crystal; symmetry; case; functional; remark; result
wurtzite GaN; P63mc; Pd on Ga's site, neutral, 3 unpaired electrons, 1e20 defects/cm³; PBEsol (partly with r2SCAN force constants) + T-matrix and Boltzmann transport; "the same calculation in r2SCAN missed its lab check; leaves out scattering by the defect's spin or reorientation"; "mean phonon-defect scattering rate from the mass change alone (1 THz) 0.014 ns⁻¹; mean phonon-defect scattering rate from the mass change alone (1.5 THz) 0.079 ns⁻¹; mean phonon-defect scattering rate from the mass change alone (2 THz) 0.29 ns⁻¹; mean phonon-defect scattering rate from the mass change alone (3 THz) 2.6 ns⁻¹; mean phonon-defect scattering rate from the mass change alone (4 THz) 22 ns⁻¹; mean phonon-defect scattering rate from the mass change alone (6 THz) 15 ns⁻¹"
monoclinic HfO2; P21/c; Si on Hf's site next to interstitial H, net spin 0 μB at charge +1 and 1 μB at charge 0; DFT-HSE06; "one charge is never the lowest (negative U); one vibration describes it poorly; the host also self-traps holes; such barriers missed their lab check, and real ones can be far lower"; classical capture barrier from the configuration-coordinate curves (hole capture at charge 0) 1.01 eV
In-Ga-Zn oxide (amorphous, 1:4:1 metal atomic ratio); -; "Ga atom (bonded to 5 O; to 4 O without the defect; 4.00 Å from the defect) at interstitial H (charge -1; as H on metal; nearest metals Zn at 1.7 Å, Zn at 1.7 Å, Ga at 2.6 Å, Ga at 3.1 Å and In at 3.3 Å)"; LAK on r2SCAN geometries; "such values missed their lab check; a learned potential made the glass; usually not the lowest form at this charge"; quadrupole coupling C_Q of ⁷¹Ga -12.9 MHz
the reaction SiCl3N(CH3)2* → SiCl2N(CH3)2* + Cl* on Si/Ti-terminated Ti5Si3(0001); -; -; r2SCAN+rVV10//rev-vdW-DF2; "the same calculation in rev-vdW-DF2 missed its lab check; run without spin, with rev-vdW-DF2's change with spin added; the program warned about an electronic state; the saddle is mainly another motion than the bond's breaking"; "activation barrier from the adsorbed reactant 0.01 eV; energy of the transition state relative to the gas-phase reactant -1.13 eV"
CH3CHC(ads) → CH2CHC(ads) + H(ads) on the Rh(100) surface; -; -; rev-vdW-DF2; not checked against measurements; reaction energy (each species adsorbed separately) -0.05 eV
Q³ α-cristobalite SiO2(101) surface (4.9 SiOH nm⁻²); -; band of the O-H stretch of weakly hydrogen-bonded OH bonded to Hf and Si (one mode per cell) at the reacting site after the step Ta-O-H* + HfCl4 → Ta-O-HfCl3* + HCl (earlier: TaCl5 binds at O-H and loses Cl as HCl, then H2O replaces the grafted group's Cl with OH, releasing HCl (four times)), cell covering 1.6 square nanometres; DFT-PBEsol; "not checked against measurements; the product may have lower forms; rough, from few k-points"; infrared intensity (per cell, summed over both in-plane directions) 140 km/mol
zinc blende ZnSe; F-43m, no. 216; pair made of nitrogen incorporated on the selenium sublattice and a selenium vacancy, charge -1, Cs symmetry, atom: the defect's N, with 4 Zn as neighbours; DFT-r2SCAN; the structure may be metastable in r2SCAN; "single-atom (Einstein) wavenumber (stiffest axis, with all other atoms held) 568 cm-1; single-atom (Einstein) wavenumber (middle axis, with all other atoms held) 512 cm-1; single-atom (Einstein) wavenumber (softest axis, with all other atoms held) 489 cm-1"
fcc Rh(111) leads across roughly 10 Å of liquid-quenched Ti2ON; -; minimum energy among 3 small samples, stack listed from the bottom, parallel close-packed rows, electrodes aligned with each other; RPBE; "the same calculation in r2SCAN missed its lab check; a learned potential made the glass"; "rigid work of separation (at the weakest rigid cut) 2.73 J/m²; relaxed work of separation (at the weakest rigid cut) 2.59 J/m²; rigid work of separation (between the lower Rh and the Ti2ON) 5.07 J/m²; rigid work of separation (between the Ti2ON and the upper Rh) 4.28 J/m²"
vacant O site near the boundary between non-crystalline La2O3 and non-crystalline SiO2; -; 2.9 Å deep in the a-La2O3 layer measured from interface 2, bonded to 4 La; DFT-HSE06; "one site in one model; the carrier is trapped on other atoms nearby; this method missed its lab check"; isotropic La-139 hyperfine coupling of the atom with the most spin (charge state +1) 402.0 MHz
amorphous GeSe; -; reaction Ge-Se + NH3 → Ge-NH2 + H-Se of one molecule with one Ge-Se bond, at one 2.51 Å bond picked for a low product, with the attacked Ge bonded to 3 Se, and the leaving Se to 2 Ge at an angle of 101° to the bond, in the product; r2SCAN+rVV10; "a learned potential made the glass; other bonds change too; the attacked bond doesn't fully break"; "distance from the attacked Ge to the leaving Se 2.86 Å; distance from the attacked Ge to the molecule's N 2.14 Å; distance from the molecule's N to the transferred H 4.11 Å; distance from the leaving Se to the transferred H 1.47 Å"
(CH3)3CN ligand loss, Mo((CH3)3CN)2(N(CH3)2)2(ads) → Mo((CH3)3CN)(N(CH3)2)2(ads) + (CH3)3CN(ads), on Mo(321) with 5.4 Si atoms/nm² preadsorbed; -; 1.67 nm² of surface per periodic cell; RPBE//rev-vdW-DF2; the clean surface's value is doubtful; energy of the transition state less that on the clean surface, both relative to the gas 1.79 eV
Co(CH3C(O)CHC(CH2)O)(acac)2(ads) → Co(acac)2(ads) + CH3C(O)CHC(CH2)O(ads) on Co(0001); -; acac: acetylacetonate; optB88-vdW//rev-vdW-DF2; this method puts whole depositions too far uphill; reaction energy (each species adsorbed separately) -0.22 eV
aqueous equilibrium [Ag(C2H3O2)(H2O)2] + C2H3O2⁻ ⇌ [Ag(C2H3O2)2]⁻ + 2 H2O; -; ligand, in any protonation state: acetate; DLPNO-CCSD(T)/CBS//B3LYP-D4 plus ωB97M-V/SMD solvation with no outer waters; "the same calculation in ωB97M-V/SMD missed its lab check; the method's mean absolute error on like measurements is 9.5 log units"; log10 of the binding constant at 25 °C 6.6
amorphous In-Ga-Zn oxide (In:Ga:Zn = 1:1:2); -; O atom (bonded to 2 In and 1 Zn at 1.87 to 2.15 Å), defect-free, quenched sample 7; DFT-r2SCAN; "such values missed their lab check; a learned potential made the glass"; "quadrupole coupling C_Q of ¹⁷O 3.99 MHz; field-gradient asymmetry η 0.50"
Be/Ge co-substituted GaN in the layered hexagonal phase, kept flat, with cation-site fractions of 25% and 25%, respectively; -; relaxed lattice parameters and positions (zero stress), one Ga24Be12Ge12N48 SQS, no configurational averaging; DFT (LDA); not checked against measurements; "lattice constant a 3.144 Å; lattice constant c 4.740 Å"
(111) face of bare gold; -; ordered monolayer of the alkyne C6H10 (R-C≡CH → RCC* + ½ H2, R = butyl), packing density 3.92 molecules/nm², 2 per supercell; rev-vdW-DF2; "this kind of calculation missed its lab check; such changes were mostly too negative; without the herringbone reconstruction"; change in work function on coating -2.07 eV
gaseous ScCl2(OEt); -; name: dichloro(ethoxo)scandium; binary-encounter-Bethe (BEB) theory on G0W0 levels//ωB97X-D3(BJ); not checked against measurements; "total electron-impact ionization cross section at 100 eV 17.4 Å²; total electron-impact ionization cross section at 200 eV 13.8 Å²; total electron-impact ionization cross section at 500 eV 8.07 Å²; total electron-impact ionization cross section at 1000 eV 4.89 Å²"
a-InGaO (In:Ga = 1:1); -; "O atom (bonded to 2 In and 1 Ga; 3.82 Å from the defect) at interstitial H (charge +1; as a hydroxyl; nearest metals Ga at 2.4 Å, In at 2.6 Å, In at 2.6 Å, In at 2.7 Å and In at 2.9 Å)"; HSE06 on r2SCAN geometries; "such values missed their lab check; a learned potential made the glass"; quadrupole coupling C_Q of ¹⁷O 3.98 MHz
a (111) superlattice of perovskite CaTiO3 and CaZrO3; -; 1 and 1 cation planes in turn, stress-free, space group P21/c; r2SCAN+rVV10; not checked against measurements; largest displacement of O from its ideal site 0.55 Å
amorphous-phase In2O3; -; O atom (neighbours In at 2.11 Å (which has 5 O), In at 2.15 Å (5 O), In at 2.19 Å (6 O)), quenched, defect-free, sample ID 7, 1 eV broadening applied, energy calibrant: measured ZnO peak; LAK with a full core hole on r2SCAN geometries; "such values missed their lab check; a learned potential made the glass"; "onset of the O K-edge absorption (where the cross-section reaches 0.25 Mb) 531.03 eV; centroid of the O K-edge absorption (over 528 to 548 eV) 538.38 eV; peak energy of the O K-edge absorption (1st of 2 peaks) 532.8 eV; peak energy of the O K-edge absorption (2nd of 2 peaks) 537.0 eV"
a-GaZnO (Ga:Zn = 5:1); -; O atom (neighbours Ga at 1.86 Å (which has 4 O), Ga at 1.87 Å (5 O), Ga at 1.87 Å (5 O)), quenched, defect-free, sample ID 1, 1 eV broadening applied, energy calibrant: measured ZnO peak; r2SCAN with half a core hole; "not checked against measurements; a learned potential made the glass"; "peak cross-section of the O K-edge absorption (1st of 2 peaks) 1.53 Mb; peak cross-section of the O K-edge absorption (2nd of 2 peaks) 0.49 Mb"
a-InZnO (In:Zn = 1:2); -; O atom (neighbours Zn at 1.92 Å (which has 4 O), Zn at 2.13 Å (5 O), In at 2.19 Å (6 O), In at 2.24 Å (5 O)), quenched, defect-free, sample ID 4, 1 eV broadening applied, energy calibrant: measured ZnO peak; LAK with a full core hole on r2SCAN geometries; "such values missed their lab check; a learned potential made the glass"; "onset of the O K-edge absorption (where the cross-section reaches 0.25 Mb) 531.68 eV; centroid of the O K-edge absorption (over 528 to 548 eV) 538.41 eV; peak energy of the O K-edge absorption (1st of 4 peaks) 534.4 eV; peak energy of the O K-edge absorption (2nd of 4 peaks) 538.7 eV; peak energy of the O K-edge absorption (3rd of 4 peaks) 541.1 eV; peak energy of the O K-edge absorption (4th of 4 peaks) 547.3 eV"
otherwise clean Si(001) 2×1; -; "reaction CH3* → CH2* + H* (decomposition of an adsorbed fragment; the group's H moves to a surface Si atom that is bonded to its site, and its C atom bonds to a surface Si atom that is bonded to its site) at neighbouring atoms of two dimers in one row (Si-CH3 and Si-H), calculated in a cell of 2.36 square nanometers"; r2SCAN+rVV10; "this method missed its lab check on barriers; a state with two lone dangling bonds may have a lower, spin-polarized form"; "activation barrier 1.94 eV; reverse barrier 1.74 eV"
argutite (GeO2); -; pair made of silicon incorporated on the germanium sublattice and a germanium vacancy, charge -3, spin 1/2, about C1 symmetry, nucleus: Ge with 6 O at 1.74 to 1.95 Å, 1.93 Å from the atom with the most spin; PBEsol on HSE06 geometries; -; "quadrupole coupling eQVzz/h of ⁷³Ge 35.4 MHz; net spin on the atom (in its Voronoi cell) -0.005 electrons"
Si3N4; -; Si recoil, β-Si3N4, CN = 4 (N), 182 atoms, T = 0 K, recoil along the Miller–Bravais direction [-0.54 0.06 0.49 -1], 34° from the closest bond vector, passing 0.3 Å from the Si atom 3.0 Å along the path; r2SCAN molecular dynamics; "not checked against measurements; from the kinematics of one head-on collision with a free atom"; "minimum Xe ion energy to give the threshold recoil (for any lasting damage) 160 eV; minimum electron energy to give the threshold recoil (for any lasting damage) 705 keV"
wurtzite AlN; P63mc; B on Al's site next to B on Al's site, charge +1, spin 1/2, about C1 symmetry, nucleus: N with 4 Al at 1.87 to 1.90 Å, 2.92 Å from the atom with the most spin; DD-PBE0 on HSE06 geometries; -; "isotropic ¹⁴N hyperfine coupling a 1.95 MHz; axial ¹⁴N hyperfine coupling b (A∥ = a + 2b) 1.58 MHz; quadrupole coupling eQVzz/h of ¹⁴N 0.09 MHz; net spin on the atom (in its Voronoi cell) 0.025 electrons"
aqueous reaction with reactants SiF(SiH3)3 and S(O)2(OH)(OOH) and products SiF(SiH3)2(OSiH3) and H2SO4; -; 1 molar in pure water, molecules treated as undissociated, explicit solvent omitted; DLPNO-CCSD(T)/CBS//B3LYP-D4 plus ωB97M-V/SMD solvation; checked against only a few measurements; Gibbs energy of reaction at 25 °C -546.5 kJ/mol
parallel bilayer GaSe sliding from the AbbA BccB to the AbbA CaaC configuration; -; vertical pressure Pz = 8 GPa, site labels in bottom-up order, uppercase anions; r2SCAN+rVV10; "not checked against measurements; the shear stress is rough"; peak interlayer shear stress 1471 MPa
wurtzite GaN with Be on 4.17% of the cation sites and Ge on 4.17% of the cation sites; -; stress-free, one quasi-random Ga44Be2Ge2N48 cell, single domain; DFT-PBEsol; the same calculation in r2SCAN+rVV10 missed its lab check; "piezoelectric constant d33 2.5 pm/V; piezoelectric constant d31 -1.4 pm/V; piezoelectric constant d15 -2.9 pm/V; piezoelectric constant d33,f of a clamped film (along c) 1.85 pm/V"
wurtzite AlN(0001) thin-film capacitor with its top and bottom Al(111) electrodes shorted together; -; monodomain ferroelectric 12 cation layers thick, fcc Al constrained to its in-plane lattice, abrupt interfaces; LDA on r2SCAN+rVV10 geometries; "not checked against measurements; an electrode reconstructed"; out-of-plane electric field in the film (negative if it opposes the polarization) 0.3 MV/cm
nitrogen vacancy near the Si3N4/Si(001) interface; -; 2.3 Å deep in the a-Si3N4 layer measured from interface 2, bonded to 3 Si; TASK; "one site in one model; includes a wider rearrangement of the stack; the carrier is trapped on other atoms nearby; its rebonding leaves an atom further out short of a bond; the same calculation in HSE06 missed its lab check"; "transition level above valence band of Si (+1/0) 0.50 eV; transition level above valence band of Si (0/-1) 0.67 eV"
reactant complex of the gas-phase oxidative addition Rh(EtCp)(CO) + HF → RhH(EtCp)F(CO); -; multiplicity: singlet; ωB97X-D3(BJ); -; "F-H distance (bond that the reaction breaks) 0.94 Å; F-H Mayer bond order (bond that the reaction breaks) 0.92; Rh-F distance (bond that the reaction forms) 2.37 Å; Rh-F Mayer bond order (bond that the reaction forms) 0.17; Rh-H distance (bond that the reaction forms) 2.57 Å; Rh-H Mayer bond order (bond that the reaction forms) 0.00"